Calculated properties

compound; symmetry; case; functional; remark; result
SiH3OC(CH3)(CHC(CH3)(O))/PtSi(011) (Si-terminated, cell axes b < a < c); -; -; rev-vdW-DF2; "this method missed its lab check on binding energies; a lower, chelated state may have been missed"; "harmonic free energy of adsorption at 10 Pa (200 °C) -1.04 eV; harmonic free energy of adsorption at 10 Pa (300 °C) -0.74 eV; harmonic free energy of adsorption at 10 Pa (400 °C) -0.44 eV"
diamond cubic silicon; Fd-3m; Va_Si–Sn_Si pair, total spin moment of 1 μB in the -1 charge state and 0 μB in the -2 charge state; hybrid DFT (HSE06); "it has rearranged away from the named sites; such energies were too low in their lab check"; "vertical emission energy if radiative (electron capture at charge -1) 0.14 eV; vertical photoionization energy (electron release from charge -2) 0.25 eV; vertical emission energy if radiative (hole capture at charge -2) 0.89 eV; vertical photoionization energy (hole release from charge -1) 0.99 eV"
cobalt disilicide; -; B step edge (close-packed, triangular microfacet) on the (111) face, C1 (fluorite) structure, non-reconstructed stepped (110) surface, whole Si-Co-Si sandwich outermost, stoichiometric one-layer steps between 4.3 Å terraces, energetically most favourable edge in PBEsol halfway between the chemical potential limits, edge coordination down to 6 at Co; DFT-PBEsol; -; "lowering of the step energy by relaxation (per period) -18 meV; number of missing neighbours per period (within 2.76 Å, beyond the terraces') 1.33; step period 3.76 Å; step height 3.07 Å"
freestanding (112)-oriented tetragonal ZrO2 (P42/nmc) thin film with a thickness of 8 cation layers; -; indexed in a 3.6 × 3.6 × 5.2 Å basis, double-sided HCl adsorption, 3 per side per 37 Å² cell; r2SCAN+rVV10; "not checked against measurements; it may have no barrier to the lower form; only metastable"; "mean bond length of OH bound to 3 cations (at the surface) 2.28 Å; mean Bader charge of OH bound to 3 cations (at the surface) -0.70 e; mean bond length of H2O bound to 1 cation (at the surface) 2.23 Å; mean Bader charge of H2O bound to 1 cation (at the surface) -0.01 e"
O vacancy in the vicinity of the a-SiO2/a-HfO2 interface; -; 2.7 Å into the amorphous HfO2 from interface 1, total charge 0, reaction: the O vacancy + H2 → 2 H on its cations; DFT (r2SCAN); "one path at one site in one model; not checked against measurements"; "energy of the initial state relative to the neutral site alone and H2 in the gas 1.28 eV; energy of the transition state relative to the neutral site alone and H2 in the gas 1.40 eV; energy of the final state relative to the neutral site alone and H2 in the gas -1.23 eV"
O-vacancy defect in amorphous InGaZnO4; -; mean for O sites in In2Ga1 coordination; DFT (r2SCAN); "a learned potential made the glass; not checked against measurements"; energy relative to the average O site (charge +2) -0.07 eV
Mo(110) with adsorbed CC(C)O; -; -; optB88-vdW//rev-vdW-DF2; "the same calculation in rev-vdW-DF2 missed its lab check; some starts fell apart, so it may be short-lived"; formation energy (against CH4(g), H2O(g) and H2(g)) 3.54 eV
freestanding (101)-oriented HfO2 thin film 8 cation layers thick, cut from the ferroelectric orthorhombic Pca2_1 phase; -; polarization along c, NH substituted for O on both surfaces, 3 per surface per 36 Å² cell; HSE06 on r2SCAN+rVV10 geometries; "this method missed its lab check; it may have no barrier to the lower form; sensitive to the arrangement of H; only metastable; the k-mesh can miss a band edge"; "ionisation energy (from the bulk band edge, polarization's positive face) 5.59 eV; ionisation energy (from the bulk band edge, polarization's negative face) 7.56 eV"
amorphous In-Ga-Zn-O (In:Ga:Zn = 1:1:2); -; "O atom (neighbours Ga at 1.86 Å (which has 4 O), Zn at 1.91 Å (4 O), In at 2.13 Å (3 O); 3.41 Å from the defect) at an O vacancy (charge 0; the missing O was bonded to 1 In, 1 Ga and 2 Zn; nearest metals In at 1.5 Å, Zn at 2.2 Å, Zn at 2.3 Å, Ga at 2.7 Å and Zn at 3.5 Å)"; LAK with a full core hole on r2SCAN geometries; "such values missed their lab check; a learned potential made the glass"; "shift of the onset of the O K-edge absorption (relative to the same atom without the defect) 0.71 eV; shift of the centroid of the O K-edge absorption (relative to the same atom without the defect) 0.01 eV"
cubic Laves phase LaRh2; -; relaxed using the r2SCAN functional; HSE06 + Boltzmann transport with a constant mean free path; the same calculation in r2SCAN missed its lab check; ordinary weak-field Hall coefficient at 295 K (negative if electron-like) 2.67 ×10⁻¹⁰ m³/C
an adlayer of RuCp on Ru(0001); -; 1.59 nm² cell; optB88-vdW//rev-vdW-DF2; not checked against measurements; mean formation energy per adsorbate (4.4 per nm², against Ru(s), CH4(g) and H2(g)) 5.17 eV
amorphous Si2N2O slab bearing NH2 (1.7 nm⁻²), OH (3.4 nm⁻²) and NH (3.4 nm⁻²); -; reaction SiCl4 → SiCl3* + Cl*, cell footprint 1.18 nm²; rev-vdW-DF2//r2SCAN+rVV10; "not checked against measurements; its edge-sharing tetrahedra may be unusually reactive; one patch of a glass that a learned potential made; the slab has a lower form"; reaction energy (from the separated reactants to the adsorbed products) -1.20 eV
BBr3 + SiH3N(CH3)2 → BBr2N(CH3)2 + SiH3Br (gas-phase ligand exchange); -; -; CCSD(T)//ωB97X-D3(BJ); not checked against measurements; reaction enthalpy at 298 K -119.2 kJ/mol
zincblende gallium arsenide; F-43m; Hf_Ga, q = +1, defect density 1×10²⁰ cm⁻³, without phonon-carrier scattering; HSE06 (partly with r2SCAN force constants) + T-matrix and Boltzmann transport; "the same calculation in r2SCAN missed its lab check on dopants that give free carriers; from a small supercell, whose images affect the defect strongly"; lattice thermal conductivity at 300 K (with only the defect's mass change) 29.0 W/(m K)
*AlClI2 → *AlClI + *I on the Al/Co-terminated CoAl(110) facet; -; -; harmonic transition-state theory on rev-vdW-DF2; "this method missed its lab check on barriers; an adsorbate has partly split"; "log10 of the forward rate constant in s⁻¹ (200 °C) 10.9; log10 of the forward rate constant in s⁻¹ (300 °C) 11.2; log10 of the forward rate constant in s⁻¹ (400 °C) 11.4"
gas-phase reaction LaCl2(NH2) → LaCl2 + NH2; -; -; PBE0-D3(BJ); -; "La-N distance to the leaving ligand in the reactant 2.211 Å; total Wiberg-Mayer bond order to the leaving ligand 1.17; relaxed force constant of the bond that breaks 223 N/m; Bader charge on the leaving ligand in the reactant -0.62 e; electronic dissociation energy to unrelaxed fragments 422 kJ/mol"
CoCl2(10-14); -; reaction Co* + 2 Cl* + CO(g) → Co vacancy + CoCl2(CO)(g) at a top Co atom (originally bonded to 5 Cl), 1.49 nm² cell; rev-vdW-DF2//r2SCAN+rVV10; "not checked against measurements; another spin state is close in energy"; overall reaction energy per atom removed 0.93 eV
the gas-phase dissociative electron attachment e⁻ + Ge(dmamp) → Ge + dmamp⁻; -; dmamp: 1-dimethylamino-2-methyl-2-propoxo; B2GP-PLYP-D3(BJ)//ωB97X-D3(BJ); "not checked against measurements; an atom's spin-orbit lowering may be too small"; thermochemical threshold energy at 0 K 2.47 eV
gaseous BH3(NCMe)⁻; -; doublet, anion of: (acetonitrile)trihydridoboron; ωB97X-D3(BJ); -; zero-point energy 2.014 eV
Pd3S; Cmcm; r2SCAN structure, axes b < c < a; hybrid DFT (HSE06); -; "ballistic conductance per area (across the (001) plane) 0.216 ×10¹⁵ S/m²; ballistic conductance per area (across the (100) plane) 0.331 ×10¹⁵ S/m²; ballistic conductance per area (across the (010) plane) 0.186 ×10¹⁵ S/m²; ballistic conductance per area (across the (110) plane) 0.264 ×10¹⁵ S/m²; ballistic conductance per area (across the (101) plane) 0.272 ×10¹⁵ S/m²; ballistic conductance per area (across the (011) plane) 0.197 ×10¹⁵ S/m²"
Ag; Fm-3m; jump of one solute Ti atom into a neighboring Ag vacancy, 2.9 Å jump with fractional vector 0, 0.5, 0.5; r2SCAN + a wind-force scattering model; "this method missed its lab check; rough, as its electronic state may switch along the path; the functionals differ widely; not relaxed in its magnetic state"; electron-wind coefficient K, the wind's effective charge times the resistivity (negative if pushed along the electron flow) (current along the jump) -441 μΩ cm
p(2×2)-O/Ir(111) (0.25 ML, fcc hollow); -; "O atom (bonded to H and C, and to Ir of the surface; donating an H bond to O) of intact adsorbed iPrOH, surface concentration Γ = 0.98 nm⁻²"; r2SCAN ΔSCF on r2SCAN+rVV10 geometries; not checked against measurements; "core-level O 1s binding-energy shift (relative to O bonded to H and C in gaseous iPrOH, after adding the adsorbate-free surface's work function) -0.10 eV; initial-state part of the O 1s shift (relative to O bonded to H and C in gaseous iPrOH, after adding the adsorbate-free surface's work function) 2.92 eV; final-state (screening) part of the O 1s shift (relative to O bonded to H and C in gaseous iPrOH, after adding the adsorbate-free surface's work function) -3.02 eV"
isolated Ne⁰–Mg⁰ atom pair; -; lowest electronic state identified; scalar-relativistic r2SCAN; -; "highest occupied orbital energy (0.1 Å apart) -2.06 eV; highest occupied orbital energy (0.125 Å apart) -1.89 eV; highest occupied orbital energy (0.15 Å apart) -3.53 eV; highest occupied orbital energy (0.2 Å apart) -8.68 eV; highest occupied orbital energy (0.25 Å apart) -7.72 eV; highest occupied orbital energy (0.3 Å apart) -6.37 eV"
α-cristobalite SiO2(101) with 2.4 OSiMe3 and 2.4 OH per nm²; -; "C atom (in CHF2; bonded to H and 2 F, and to C of the surface) of reacted CF2 (turned into CHF2 (with H from the slab, on C)), coverage 0.61 per nm²"; r2SCAN on r2SCAN+rVV10 geometries; "one of several forms of this termination; other products may be lower"; "Bader charge of C (ground state) 1.08 e; Bader charge of C (with the core hole, counting its charge) 0.17 e; adsorbate's gain of Bader electrons with the core hole (which overstates the charge transfer) 0.63"